Calculated properties

PET-OMat-S (machine-learned potential) run on ordered NbAs0.5P0.5 (Imm2), V_As^{0} defect, vs. pure elements, 36 atoms/cell finished: formation energy = 3.63 eV
revPBE run on TaVO5 (P2/m) finished: formation energy = -2.38 eV per atom
r2SCAN meta-GGA run on ThRh2 (P63/mmc), (10-10) surface, 4.0 Å film finished: work function = 3.23 eV
r2SCAN meta-GGA run on (100) RbO surface (Immm), film thickness 6.2 Å finished: electron affinity = 0.84 eV
r2SCAN meta-GGA run on Ba2HfZrO6 (P4/mmm), F_O defect (next to 1 Hf and 1 Zr), 16.7% F doping finished: lattice constant a = 4.197 Å, lattice constant c = 8.526 Å, mean distance from the doped site to its 2 nearest neighbours = 2.219 Å, change in volume per atom = 2.017 %
r2SCAN meta-GGA run on GaAl2As3 (Cm), In substituting for Al, 1 in 10 finished: lattice constant a = 6.981 Å, lattice constant b = 12.10 Å, lattice constant c = 4.031 Å, mean distance from the doped site to its 4 nearest neighbours = 2.607 Å, change in volume per atom = 1.415 %
DFT (PBE) run on ZrTi2N3 (Immm) finished: lattice constant a = 3.090 Å, lattice constant b = 4.395 Å, lattice constant c = 9.282 Å, density = 6.032 g/cm³, mean distance to the nearest neighbour = 2.142 Å, shortest distance between two atoms = 2.114 Å
HSE06@PBE run on (11-20) ordered Mg0.5Cd0.5Te surface (P3m1), film thickness 6.9 Å finished: ionization energy = 6.05 eV